Computed values

Within r2SCAN, Mn at the Σ7 (0001) twist grain boundary in hcp Ru (substituting on the most compressed Ru site, one solute atom per 1.33 nm²) (remark: this method missed its lab check) is found to have an energy change on moving the solute from a substitutional site in bulk Ru to the segregation site of -0.09 eV.